Calculated properties

formula	space group	case	functional	E_f [eV]
CoAlSi	F-43m, #216	neutral antisite Al on the Si sublattice, pure-element reservoirs, 24-atom supercell	r2SCAN	0.45